Simulation summary

With r²SCAN, we obtain for orthorhombic BaScLiSSe2 (space group Cmcm) (+2% equibiaxial strain in (100), other strain components zero) a strain energy of 7.101 meV atom⁻¹ and a mean biaxial stress (tension positive) of 2.305 GPa.
Calculations on n = 3 Ruddlesden–Popper Sr4Ti3O10 (-1% (001) biaxial strain) with rigid-ion Morse (force field) yield a strain energy of 1.846 meV atom⁻¹ and a mean biaxial stress (tension positive) of -2.347 GPa.
With HSE, we obtain for Cd2SnSiAs4 (space group I-42m) (+3.6% uniaxial strain along [100], other dimensions held) a strain energy of 8.573 meV atom⁻¹ and a uniaxial stress (+ tensile, − compressive) of 2.884 GPa.
With MACE-MPA-0+D3(BJ) (machine-learned potential), we obtain for rhombohedral ScInS2 (space group R-3m) (-0.5% (0001) biaxial strain) a strain energy of 0.363 meV atom⁻¹ and a mean biaxial stress (tension positive) of -0.550 GPa.
Calculations on KAgF2 (space group P63/mmc) (+1.5% biaxial strain in the (11-20) plane) with r²SCAN yield a strain energy of 1.359 meV atom⁻¹ and a mean biaxial stress (tension positive) of 0.896 GPa.
With PET-OMAD-S (machine-learned potential), we obtain for Mg5S3Se2 (space group Cm) (-1.2% biaxial strain in the (001) plane) a strain energy of 1.265 meV atom⁻¹ and a mean biaxial stress (tension positive) of -0.698 GPa.
Calculations on In2GaAlP4 (space group Cm) (-1.2% biaxial strain in the (100) plane) with r²SCAN yield a strain energy of 3.490 meV atom⁻¹ and a mean biaxial stress (tension positive) of -2.060 GPa.
Calculations on Ba2Sn3O8 (space group C2/m) (+1.5% biaxial strain in the (001) plane) with r²SCAN yield a strain energy of 2.910 meV atom⁻¹ and a mean biaxial stress (tension positive) of 1.887 GPa.
With Stillinger-Weber (force field), we obtain for rhombohedral HgZn3Se2Te2 (space group R3m) (+2% uniaxial strain parallel to [1-100]) a strain energy of 2.172 meV atom⁻¹ and a uniaxial stress (+ tensile, − compressive) of 1.277 GPa.
Calculations on tetragonal RbMgTlF4 (space group I4mm) (-1.2% (001) biaxial strain) with r2SCAN+D4 yield a strain energy of 1.635 meV atom⁻¹ and a mean biaxial stress (tension positive) of -1.387 GPa.
With r²SCAN, we obtain for monoclinic NaSr2AcTe2Se2 (space group P2/m) (+3% uniaxial strain parallel to [010]) a strain energy of 5.567 meV atom⁻¹ and a uniaxial stress (+ tensile, − compressive) of 1.750 GPa.
Calculations on trigonal Ge2Si (space group P3m1) (-2.25% equibiaxial strain in (0001), other strain components zero) with r²SCAN yield a strain energy of 15.90 meV atom⁻¹ and a mean biaxial stress (tension positive) of -5.281 GPa.
Calculations on cinnabar-type HgSe (+3% equibiaxial strain in (11-20), other strain components zero) with r2SCAN+D3(BJ)-ATM yield a strain energy of 7.030 meV atom⁻¹ and a mean biaxial stress (tension positive) of 1.264 GPa.
With GGA-PBEsol, we obtain for hexagonal CuAlS2 (space group P63/mmc) (-1.2% uniaxial strain parallel to [11-20]) a strain energy of 0.917 meV atom⁻¹ and a uniaxial stress (+ tensile, − compressive) of -1.258 GPa.
With PBEsol+D3(BJ), we obtain for monoclinic Sr4GeTeI2 (space group P2/m) (-1.5% uniaxial strain parallel to [100]) a strain energy of 1.106 meV atom⁻¹ and a uniaxial stress (+ tensile, − compressive) of -0.600 GPa.
Calculations on PbCdSn2Se4 (space group P2/m) (-1.5% uniaxial strain along [100]) with PET-MAD-S 1.6 (machine-learned potential) yield a strain energy of 0.987 meV atom⁻¹ and a uniaxial stress (+ tensile, − compressive) of -0.782 GPa.
Calculations on monoclinic Sn5S2Te3 (space group Cm) (+1% (001) biaxial strain) with r²SCAN yield a strain energy of -5.430 meV atom⁻¹ and a mean biaxial stress (tension positive) of 0.408 GPa.
Calculations on Cd2Sc3InO8 (space group R-3m) (-3.6% biaxial strain in the (0001) plane) with SevenNet-0 (machine-learned potential) yield a strain energy of 25.25 meV atom⁻¹ and a mean biaxial stress (tension positive) of -8.389 GPa.
Calculations on tetragonal BeZnTe2 (space group P-4m2) (+1.6% [110] uniaxial strain, lateral dimensions fixed) with r²SCAN yield a strain energy of 1.450 meV atom⁻¹ and a uniaxial stress (+ tensile, − compressive) of 1.320 GPa.
With MACE-MPA-0+D3(BJ) (machine-learned potential), we obtain for orthorhombic InSbSe3 (space group Cmc21) (+3% [100] uniaxial strain, lateral dimensions fixed) a strain energy of 5.708 meV atom⁻¹ and a uniaxial stress (+ tensile, − compressive) of 2.212 GPa.
With BEEF-vdW, we obtain for rhombohedral In3Al2AsSb4 (space group R3m) (-1% (0001) biaxial strain) a strain energy of 1.899 meV atom⁻¹ and a mean biaxial stress (tension positive) of -0.931 GPa.
Calculations on CsRbLi2I4 (space group Imm2) (+2% biaxial strain in the (100) plane) with r²SCAN yield a strain energy of 2.347 meV atom⁻¹ and a mean biaxial stress (tension positive) of 0.443 GPa.
With r2SCAN+rVV10, we obtain for half-Heusler TaFeSb (space group F-43m) (+0.8% biaxial strain in the (111) plane) a strain energy of 2.153 meV atom⁻¹ and a mean biaxial stress (tension positive) of 2.504 GPa.
With MACE-MPA-0 (machine-learned potential), we obtain for galena (PbS) (space group Fm-3m) (+1% [110] uniaxial strain, lateral dimensions fixed) a strain energy of 0.684 meV atom⁻¹ and a uniaxial stress (+ tensile, − compressive) of 0.797 GPa.